α-Al2O3 [R-3c], Y on Al's site next to interstitial O, charge +2, spin 1, about C1 symmetry, nucleus: O with 1 O at 1.38 Å and 3 Al at 1.88 to 2.04 Å, 5.26 Å from the atom with the most spin; HSE06; smallest-magnitude principal value of the ¹⁷O hyperfine tensor: 2.10 MHz; ¹⁷O principal hyperfine coupling constant (middle by magnitude): 3.87 MHz; ¹⁷O principal hyperfine coupling constant (largest in magnitude): -13.5 MHz; A_iso^core(¹⁷O): 3.42 MHz
monoclinic HfO2 [P21/c], Sr on Hf's site next to interstitial Cu, charge +2, spin 1/2, about C1 symmetry, nucleus: O with 2 Hf at 2.04 to 2.08 Å, 1 O at 2.09 Å and 1 Sr at 2.37 Å, with the most spin; HSE06; smallest-magnitude principal value of the ¹⁷O hyperfine tensor: 40.9 MHz; ¹⁷O principal hyperfine coupling constant (middle by magnitude): 42.6 MHz; ¹⁷O principal hyperfine coupling constant (largest in magnitude): -239 MHz; A_iso^core(¹⁷O): 80.2 MHz
monoclinic ZrO₂, Ir_{Zr} defect, charge +3, spin 2, about C1 symmetry, nucleus: O with 1 Ir at 1.88 Å and 2 Zr at 2.26 to 2.48 Å, 1.88 Å from the atom with the most spin; HSE06; smallest-magnitude principal value of the ¹⁷O hyperfine tensor: 7.90 MHz; ¹⁷O principal hyperfine coupling constant (middle by magnitude): -12.6 MHz; ¹⁷O principal hyperfine coupling constant (largest in magnitude): -22.4 MHz; A_iso^core(¹⁷O): 13.7 MHz
α-quartz SiO₂, (Hf_{Si} + S_{O}) complex, charge +1, spin 1/2, about C1 symmetry, nucleus: O with 2 Si at 1.60 to 1.62 Å, 3.05 Å from the atom with the most spin, the lower in isotropic coupling's size of 2 such; HSE06; smallest-magnitude principal value of the ¹⁷O hyperfine tensor: 1.85 MHz; ¹⁷O principal hyperfine coupling constant (middle by magnitude): 1.91 MHz; ¹⁷O principal hyperfine coupling constant (largest in magnitude): -10.4 MHz; A_iso^core(¹⁷O): 3.19 MHz
HfZrO4 [Pc], Co on Hf's site, polar orthorhombic phase, Hf and Zr in alternate (001) planes, charge +1, spin 1, about C1 symmetry, nucleus: O with 1 Co at 1.89 Å, 1 Zr at 2.48 Å and 1 Hf at 2.55 Å, 1.89 Å from the atom with the most spin; HSE06 (remark: a lower, rearranged state exists; the ground state is unsure); smallest-magnitude principal value of the ¹⁷O hyperfine tensor: 31.6 MHz; ¹⁷O principal hyperfine coupling constant (middle by magnitude): 37.0 MHz; ¹⁷O principal hyperfine coupling constant (largest in magnitude): -158 MHz; A_iso^core(¹⁷O): 56.6 MHz
cubic Y2O3 [Ia-3], Fe on Y's site, charge -1, spin 2, on the Y site with 6 O at a mean 2.28 Å, about Ci symmetry, nucleus: O with 3 Y at 2.22 to 2.28 Å and 1 Fe at 2.30 Å, 2.3 Å from the atom with the most spin, mean of 4 alike; HSE06; smallest-magnitude principal value of the ¹⁷O hyperfine tensor: -4.85 MHz; ¹⁷O principal hyperfine coupling constant (middle by magnitude): -5.55 MHz; ¹⁷O principal hyperfine coupling constant (largest in magnitude): -9.43 MHz; A_iso^core(¹⁷O): 0.91 MHz
rutile GeO₂, Zn_{Ge} defect, charge 0, spin 1, about Cs symmetry, nucleus: O with 2 Ge at 1.83 Å and 1 Zn at 1.98 Å, 2.81 Å from the atom with the most spin, mean of 2 alike; HSE06; smallest-magnitude principal value of the ¹⁷O hyperfine tensor: -3.23 MHz; ¹⁷O principal hyperfine coupling constant (middle by magnitude): -4.71 MHz; ¹⁷O principal hyperfine coupling constant (largest in magnitude): -20.3 MHz; A_iso^core(¹⁷O): 4.99 MHz
beta-Ga2O3 [C2/m], Li on Ga's site next to Sn on Ga's site, charge 0, spin 1/2, on the Ga site with 6 O at a mean 2.00 Å and the Ga site with 6 O at a mean 2.00 Å, about C1 symmetry, nucleus: O with 2 Ga at 1.80 Å and 1 Li at 1.97 Å, 2.91 Å from the atom with the most spin; HSE06; smallest-magnitude principal value of the ¹⁷O hyperfine tensor: -2.75 MHz; ¹⁷O principal hyperfine coupling constant (middle by magnitude): -2.96 MHz; ¹⁷O principal hyperfine coupling constant (largest in magnitude): -20.8 MHz; A_iso^core(¹⁷O): 4.77 MHz